Simulation summary

When the initially bare (110) surface of rutile GeO2 after exchanging 5.6 oxygen atoms per square nanometer for 2 chlorine atoms apiece (1.07 nm² cell) is calculated with RPBE//r2SCAN+rVV10 (remark: a rebuilt layer, which a real surface needn't reach; sensitive to the slab's thickness), the shift of the vacuum level from the unmodified surface (against the potential deep in the slab) is -0.61 eV.

We ran r2SCAN+rVV10 on GaN(0001) carrying 0.75 F per outermost Ga atom, with 1.9 N/nm² each replaced by 3 F (1.05 nm² cell) (remark: the polar slab has an unscreened field) and found that its shift of the vacuum level from the unmodified surface (against the potential deep in the slab) is -0.21 eV.

When Cl-exchanged Ge(100)-(2×1):H (one H per dimer atom) with 6.3 H per nm² converted to Cl (1.28 nm² cell) is calculated with r2SCAN+rVV10 (remark: this method missed its lab check on level shifts), the shift of the vacuum level from the unmodified surface (against the potential deep in the slab) is 1.58 eV.

When initially bare β-Si3N4(10-10), after replacing 3.0 N per nm² by 3 Br each (1.32 nm² cell) is calculated with HSE06//r2SCAN+rVV10 (remark: a rebuilt layer, which a real surface needn't reach; this coverage is unstable against its neighbours, or a lower structure was missed), the shift of the vacuum level from the unmodified surface (against the potential deep in the slab) is -0.22 eV.

When initially pristine MgO (100), with 2.8 O per nm² replaced by S (1.41 nm² cell) is calculated with r2SCAN+rVV10, the shift of the vacuum level from the unmodified surface (against the potential deep in the slab) is 1.82 eV.

We ran rev-vdW-DF2//r2SCAN+rVV10 on initially bare Cu2O(111), after replacing 7.3 O per nm² by 2 Cl each (1.24 nm² cell) (remark: a rebuilt layer, which a real surface needn't reach) and found that its shift of the vacuum level from the unmodified surface (against the potential deep in the slab) is 1.20 eV.

When HCl-modified AlN(0001) (8.0 HCl adsorbed per nm², top Al initially 75% NH2-capped and 25% NH3-capped) (1.00 nm² cell) is calculated with HSE06//r2SCAN+rVV10 (remark: the polar slab has an unscreened field), the shift of the vacuum level from the unmodified surface (against the potential deep in the slab) is 1.73 eV.

We ran r2SCAN+rVV10 on the InP(110) surface carrying 1.4 adsorbed chlorine atoms per nm², with no adsorbates beforehand (1.47 nm² cell) (remark: a rebuilt layer, which a real surface needn't reach; this method missed its lab check on level shifts) and found that its shift of the vacuum level from the unmodified surface (against the potential deep in the slab) is 0.57 eV.

When initially bare monoclinic WO3(001), after replacing 1.8 O per nm² by S (1.08 nm² cell) is calculated with rev-vdW-DF2//r2SCAN+rVV10, the shift of the vacuum level from the unmodified surface (against the potential deep in the slab) is -0.45 eV.

We ran rev-vdW-DF2//r2SCAN+rVV10 on amorphous InGaZnO4 with OH (rearranged, 6.9 HCl adsorbed per nm²) (1.16 nm² cell) (remark: a rebuilt layer, which a real surface needn't reach; one patch of a glass that a learned potential made) and found that its shift of the vacuum level from the unmodified surface (against the potential deep in the slab) is 1.61 eV.

When α-quartz SiO2(10-10) with 7.6 vicinal silanols per nm², after replacing 7.6 OH per nm² by Cl (1.31 nm² cell) is calculated with RPBE//r2SCAN+rVV10, the shift of the vacuum level from the unmodified surface (against the potential deep in the slab) is 0.30 eV.

When partially I-substituted Si(110):H (one H per top Si atom, 7.2 H nm⁻² exchanged for I) (1.25 nm² cell) is calculated with HSE06//r2SCAN+rVV10 (remark: a rebuilt layer, which a real surface needn't reach; r2SCAN+rVV10 missed its lab check on level shifts), the shift of the vacuum level from the unmodified surface (against the potential deep in the slab) is 0.58 eV.

We ran HSE06//r2SCAN+rVV10 on diamond(100)-(2×1), with one H on each dimer atom, after adsorbing 15.8 O per nm² (1.01 nm² cell) (remark: r2SCAN+rVV10 missed its lab check on level shifts) and found that its shift of the vacuum level from the unmodified surface (against the potential deep in the slab) is 2.33 eV.

When fluorinated bixbyite Y2O3(111), with 3.1 bridging F per nm², after adsorbing 2.1 HF per nm² (1.94 nm² cell) is calculated with r2SCAN+rVV10, the shift of the vacuum level from the unmodified surface (against the potential deep in the slab) is -0.71 eV.

We ran rev-vdW-DF2//r2SCAN+rVV10 on the GaAs(110) surface carrying 5.9 adsorbed bromine atoms per nm², with no adsorbates beforehand (1.35 nm² cell) (remark: a rebuilt layer, which a real surface needn't reach; r2SCAN+rVV10 missed its lab check on level shifts) and found that its shift of the vacuum level from the unmodified surface (against the potential deep in the slab) is 1.09 eV.

We ran rev-vdW-DF2//r2SCAN+rVV10 on amorphous Si2N2O with 1.7 NH2, 3.4 OH and 3.4 NH per nm², after adsorbing 6.8 HCl per nm² (1.18 nm² cell) (remark: a rebuilt layer, which a real surface needn't reach; one patch of a glass that a learned potential made; the starting surface has a lower form) and found that its shift of the vacuum level from the unmodified surface (against the potential deep in the slab) is 1.25 eV.

When a rearranged, initially bare monoclinic ZrO2(001) surface at an adsorbed HBr coverage of 5.6 nm⁻² (1.07 nm² cell) is calculated with RPBE//r2SCAN+rVV10 (remark: a rebuilt layer, which a real surface needn't reach), the shift of the vacuum level from the unmodified surface (against the potential deep in the slab) is 0.38 eV.

We ran rev-vdW-DF2//r2SCAN+rVV10 on a rearranged form of fluorinated hexagonal La2O3(0001), with F, after adsorbing 3.3 HF per nm² (1.20 nm² cell) (remark: a rebuilt layer, which a real surface needn't reach) and found that its shift of the vacuum level from the unmodified surface (against the potential deep in the slab) is -0.19 eV.

When 4H-SiC(000-1):H (one H per top C atom) following adsorption of 1.0 HCl per square nanometre (0.98 nm² cell) is calculated with RPBE//r2SCAN+rVV10 (remark: a rebuilt layer, which a real surface needn't reach; on the hexagonally stacked one of this polytype's two terraces; r2SCAN+rVV10 missed its lab check on level shifts), the shift of the vacuum level from the unmodified surface (against the potential deep in the slab) is 0.73 eV.

When initially bare Si0.5Ge0.5(100), with buckled dimers (p(2×2)), after adsorbing 8.2 Br per nm² (1.23 nm² cell) is calculated with rev-vdW-DF2//r2SCAN+rVV10 (remark: a rebuilt layer, which a real surface needn't reach; one random arrangement of the alloy; r2SCAN+rVV10 missed its lab check on level shifts), the shift of the vacuum level from the unmodified surface (against the potential deep in the slab) is 0.33 eV.

We ran HSE06//r2SCAN+rVV10 on α-Al2O3(0001) (initially bare) after replacement of 2.9 O/nm² with 2 Cl per O (1.37 nm² cell) (remark: a rebuilt layer, which a real surface needn't reach) and found that its shift of the vacuum level from the unmodified surface (against the potential deep in the slab) is 2.14 eV.

We ran RPBE//r2SCAN+rVV10 on F-substituted SrO-terminated tetragonal SrTiO3(001), initially bare, with 5.0 O per nm² each swapped for 2 F (1.21 nm² cell) (remark: a rebuilt layer, which a real surface needn't reach) and found that its shift of the vacuum level from the unmodified surface (against the potential deep in the slab) is 1.98 eV.

We ran r2SCAN+rVV10 on HCl-treated MoO3(010) (alpha phase, bare before treatment, 0.8 molecules adsorbed per nm²) (1.29 nm² cell) (remark: the slab may be too thin) and found that its shift of the vacuum level from the unmodified surface (against the potential deep in the slab) is 0.02 eV.

We ran rev-vdW-DF2//r2SCAN+rVV10 on fluorinated monoclinic HfO2(-111) (restructured, F-bearing) after a surface uptake of 3.1 HF nm⁻² (1.31 nm² cell) (remark: a rebuilt layer, which a real surface needn't reach) and found that its shift of the vacuum level from the unmodified surface (against the potential deep in the slab) is -0.88 eV.